First-principles data

crystal, space group, system, method, computed electronic band gap [eV]
As2BaCaZn, Cmc21, -, GGA-PBEsol, 0.41
CoSSe, P3m1, "2D form, 1 layer", HSE06 hybrid DFT, 0.00
BrCl5PtTl2(100) surface, I4mm, 13.8 Å film, r2SCAN+rVV10, 1.56
Al4GePt, P4/mmm, -, r2SCAN meta-GGA, 0.00